Simulation summary

## Al2BaTe4 (space group P4/nbm, No. 125)
PBEsol+D3(BJ) results
formation energy: -0.9 eV atom⁻¹

## In2CrY6N3 (space group C2/m, No. 12)
SOGGA results
formation energy: -0.9 eV atom⁻¹

## As2O2Se (space group I4/mmm)
DFT (PBEsol) results
formation energy: -0.6 eV atom⁻¹

## Li5Pd (space group P-62m)
r2SCAN meta-GGA results
formation energy: -0.2 eV atom⁻¹